Compound, Space group, System, Theory, Result
hexagonal Sc2PbTe, P-6m2, "wavelength: 633, thickness: 10", r²SCAN+rVV10, chroma 7; fraction of incident solar radiation absorbed by a flat surface 57 %; light transmittance τ_v of a layer of thickness 10 nm under daylight illumination 31 %; bandwidth of hyperbolic dispersion 0.00 eV; reflectance difference between polarizations at 633 nm 11 points
NdPd2As2, I4/mmm, -, r²SCAN+rVV10, volume 18.9 Å³/atom
tetragonal NaCaP, P4/nmm, -, PBEsol, ΔH_f -0.80 eV atom⁻¹
triclinic CuNbCl6, P1, -, r²SCAN+D4, calculated E_gap 0.97 eV
hexagonal Nb2CuC, P63/mmc, -, r2SCAN, volume 14.0 Å³/atom
Y2Cu2In, P4/mbm, "wavelength: 633, thickness: 10", "PBE, from the optical spectrum", "ω_p,intra 3.82 eV"
rhombohedral Al2CF2, R3m, -, r²SCAN+D4, magnetic moment per atom 0.00 μ_B/atom
PaSnN3, R3c, -, HSE06, calculated E_gap 3.16 eV
K2SnS3, Cmc21, "gap: HSE06, wavelength: 589, thickness: 500", "r²SCAN+rVV10 with independent particles and HSE06's gap, at 589 nm", n at 589 nm (for ħω < direct E_g) 2.17; birefringence at 589 nm (if below the direct band gap) 0.204
cubic ZrB12, Fm-3m, "wavelength: 633, thickness: 10", r2SCAN, "smallest eigenvalue of the plasma frequency tensor 6.63 eV; optical transmission window width above the lowest-energy plasmon 0.00 eV; R at 633 nm 27 %; −ε′/ε″ (633 nm) 0.09; L* 56; a* (+ red, − green) 2"
monoclinic Cd2Ti3O8, C2/m, -, HSE06, calculated lowest direct bandgap 4.24 eV
tetragonal TaTe4, P4/mcc, -, r2SCAN, ΔH_f -0.28 eV atom⁻¹
LuNiZnIn4, P4/mmm, -, "phonons alone in PBEsol, at 300 K", electron MFP at 300 K 13.5 nm
rhombohedral Y2ZrH8, R-3m, -, r2SCAN, volume 9.5 Å³/atom
tetragonal LuIrC, P4/mmm, -, r²SCAN+rVV10, magnetic moment per atom 0.00 μ_B/atom
orthorhombic Mo2ReSiC, Cmcm, -, r2SCAN, density 10.73 g/cm^3; ΔE vs. competing phases 153 meV/atom; crystal binding energy relative to isolated atoms 6.32 eV atom⁻¹; density of states at the Fermi energy 0.67 per eV per atom